According to r2SCAN+U, CaCdFeTaO6 in R3, no. 146 has a net moment of 0.00 μB per atom.
According to r2SCAN, MoRuP8 in P-31c (no spin) has a calculated band gap of 0.00 eV.